{"compound": "isolated neutral Sc–Xe atom pair", "system": "lowest state found, a positive value means Xe is the positive end of the dipole", "method": "scalar-relativistic r2SCAN", "dipole moment (0.25 Å apart) [D]": 0.21, "dipole moment (0.3 Å apart) [D]": 0.72, "dipole moment (0.35 Å apart) [D]": 0.63, "dipole moment (0.4 Å apart) [D]": -2.02, "dipole moment (0.45 Å apart) [D]": -1.99, "dipole moment (0.5 Å apart) [D]": -1.47}